Crystal, Symmetry, Case, Functional, Remark, Result
ordered Hf0.5Ti0.5CoPdIn, P4mm, 1/1 superlattice, DFT (PBEsol), -, heat of formation -0.5 eV per atom
InHf4, Immm, -, r2SCAN meta-GGA, -, D_calc 12.46 g/cm³; average nearest-neighbor distance 3.067 Å; cell length a 3.277 Å; cell parameter along the b axis 4.304 Å; c 15.66 Å; average bond length from Hf to its 12 closest atoms 3.149 Å
FeKO3, Pm-3m, -, vdW-DF-C09, -, net spin moment 0.8 Bohr magnetons per atom
HgCdOTe, I212121, 1/1 superlattice, TPSS, doubtful: it includes the strain energy of another functional's geometry, heat of formation -0.4 eV per atom